Simulation summary

| compound | symmetry | system | functional | remark | result |
|---|---|---|---|---|---|
| amorphous SiO2 | - | one Ne atom, at one cell's bottleneck, in a ring of 7 Si and 7 O atoms, centred 2.26 Å from the nearest atom of the undisturbed glass, closest contact Ne to O 2.43 Å | rev-vdW-DF2 on r2SCAN+rVV10 geometries | not checked against measurements; a learned potential made the glass | permeation barrier (highest point on the lowest-barrier path through the glass, relative to the free gas) 0.41 eV; bottleneck energy of the easiest diffusion path through the glass, relative to the most stable site 0.51 eV |
| Si(100)-(2×1), with one H on each dimer atom | - | reaction Si-H* + Hf(NEtMe)4 → Si-NEtMe* + HfH(NEtMe)3 (ligand's swap with surface hydrogen), 1.18 nm² cell | rev-vdW-DF2//r2SCAN+rVV10 | not checked against measurements | binding energy before reaction (negative if bound) -0.81 eV; reaction energy ΔE, separated reactants → separated products 0.40 eV; energy of reaction from isolated reactants to adsorbed products, before any product desorbs -0.37 eV; desorption energy E_des (gaseous product) 0.76 eV |
| alpha-GeSe | - | aluminum atom occupying a germanium lattice site | DD-RSH-CAM | - | Al–Se nearest-neighbour bond length for charge +1 2.35 Å; displacement of Al from the lattice site in charge state +1 0.62 Å; Al–Se nearest-neighbour bond length for charge 0 2.45 Å; displacement of Al from the lattice site in charge state 0 0.17 Å; Al–Se nearest-neighbour bond length for charge -1 2.49 Å; displacement of Al from the lattice site in charge state -1 0.19 Å |
| F⁻ formation from gaseous GeF2Br2 by electron-induced ion-pair dissociation, leaving GeFBr2⁺ | - | - | r2SCAN-D4//ωB97X-D3(BJ) | not checked against measurements | thermodynamic threshold (T = 0 K) 10.32 eV |
| bare tungsten(110) | - | HfI4 adsorbed on a full inhibitor layer of bis(dimethylamino)dimethylsilane (bound by SiMe2(NMe2)2 → SiC4H12N* + C2H6N*; 1.3 per nm²), 1.48 nm² periodic slab, gas held at 10 Pa | transition-state theory on r2SCAN+rVV10 | not checked against measurements; it binds more strongly between the inhibitors; with estimated vibrations | log10 θ_eq of the intact molecule at 250 °C, neglecting reactions -9.3 |
| oxidation of the Ge–Si bond in SiGe (modeled by the cluster GeH2(SiH3)-SiH3) by H2O2 combined with HCl in aqueous solution | - | 3 additional explicit water molecules, 1 M preassociated etchant, single-step oxidation | LC-ωPBE-D3(BJ)/SMD//B3LYP-D4 | this method missed its lab check | reactant-complex free energy at 25 °C, referenced to the free reactants 28.7 kJ mol⁻¹; Gibbs energy of the transition state relative to the separated reactants (Ge-O forms, Si-O forms, Ge-Si breaks, O-O breaks and H transfer, 25 °C) 163.4 kJ/mol; Gibbs free energy of the product complex relative to the separated reactants at 25 °C -419.1 kJ mol⁻¹ |
| Rh | Fm-3m | free-standing 0.66 nm thick (111) film, 3 atomic layers, with 8 F atoms/nm² adsorbed in an ordered layer on the top face, 300 K, current along [10-1] | r2SCAN | not checked against measurements | Sharvin conductance per unit width 13.4 G₀/nm; conductance per unit cross-section in the ballistic limit 1.58 ×10¹⁵ S/m²; bulk-normalized ballistic conductance per area 0.681; conductivity ratio σ/σ_bulk assuming equal, constant relaxation times 0.474; ballistic conductance relative to the clean film along the same crystal direction 0.758 |
| surface reaction C2H2* + O* ⟶ CHC* + OH* on the Ir(111) slab | - | - | rev-vdW-DF2 | not checked against measurements | reaction energy with each species adsorbed separately 0.82 eV |